compound; symmetry; case; theory; result
La2RhGe; Amm2, orthorhombic; -; PBEsol; formation energy -0.8 eV/atom
Hg2AsI2; P-1; at 8 GPa; r2SCAN+D3(BJ); "lattice constant a 6.454 Å; lattice constant b 6.952 Å; lattice constant c 7.149 Å; density 9.033 g/cm³; mean distance to the nearest neighbour 2.572 Å; shortest distance from I to its first shell of neighbours 2.725 Å"